With GGA-PBE, we obtain for Mg2O6SnZr in Fm-3m a heat of formation of -2.0 eV atom⁻¹.
With PBE+U, we obtain for CrF7Na2Pd in Imma a lattice parameter along the a axis of 7.447 Å, a b-axis lattice constant of 10.68 Å and a lattice parameter c of 7.737 Å.